Simulation summary

r²SCAN run on Nb6 Sn6 Y1 (space group P6/mmm) finished: elastic stiffness constant C11 = 244 GPa, elastic stiffness constant C12 = 81.3 GPa, elastic stiffness constant C13 = 61.2 GPa, elastic stiffness constant C33 = 234 GPa, elastic stiffness constant C44 = 76.4 GPa
r²SCAN run on Mn1 Ta1 Ti4 (space group C2/m) finished: elastic stiffness constant C44 = 51.0 GPa, elastic stiffness constant C55 = 64.1 GPa, elastic stiffness constant C66 = 74.8 GPa, elastic stiffness constant C15 = 9.2 GPa, elastic stiffness constant C25 = -5.6 GPa, elastic stiffness constant C35 = -1.3 GPa
r²SCAN run on Fe2Co (space group Cmmm) finished: elastic stiffness constant C11 = 362 GPa, elastic stiffness constant C12 = 146 GPa, elastic stiffness constant C13 = 89.0 GPa, elastic stiffness constant C22 = 297 GPa, elastic stiffness constant C23 = 144 GPa, elastic stiffness constant C33 = 356 GPa
r2SCAN+rVV10 run on Ba2 Ge1 S5 Y1 (space group Cmc2₁) finished: elastic stiffness constant C44 = 18.8 GPa, elastic stiffness constant C55 = 33.5 GPa, elastic stiffness constant C66 = 30.6 GPa